Simulation summary

| Formula | Symmetry | System | Theory | Remark | Result |
|---|---|---|---|---|---|
| AgScY2(110) slab | P4/mmm, #123 | 4.9 Å film | r²SCAN+rVV10 | - | density of states within about 0.2 eV of the Fermi energy 1.476 states/eV per atom |
| Al4Pt2Ru(0001) slab | R-3m, #166 | 13.7 Å film | HSE | - | calculated band-gap energy 0.0 eV |
| CaBaTe4 | P4/nbm, #125 | - | LDA | doubtful: it includes the strain energy of another functional's geometry | enthalpy of formation -1.2 eV atom⁻¹ |
| SnGe11 | C2 | Sb substituting for Ge (site 4 of 6), 1 in 22 | r²SCAN+SOC | doubtful: it includes the strain energy of another functional's geometry | energy of substitution 0.5 eV |
| HfTa2Se6 | C2/m | sheet, 2 layers | r²SCAN+D3(BJ) | - | workfunction 5.0 eV |
| HgCdS2(110) slab | I-42d, #122 | 8.3 Å film | PET-OMat-S (machine-learned potential) | - | surface energy σ 0.2 J m⁻² |
| Zn2GeSiN4 | Pm, #6 | neutral V_Zn (4-fold site), 32-atom cell | r²SCAN | - | average outward displacement of the defect's nearest neighbors 0.056 Å; largest atomic shift in the host crystal 0.141 Å |
| Sn2VSe6 | C2/m, #12 | 2D sheet, 1 layer | rev-vdW-DF2 | - | enthalpy of formation -0.3 eV atom⁻¹ |